- InAl3P3As (Pmm2, #25), +1.5% biaxial strain in the (001) plane: HSE06 hybrid DFT computed smallest direct gap 2.214 eV
- Sr3N2 (C2/m): r2SCAN meta-GGA density 4.541 g/cm³, mean distance to the nearest neighbour 2.553 Å, lattice constant a 15.89 Å, lattice constant b 4.059 Å, lattice constant c 10.07 Å, β of the conventional cell 100.7 °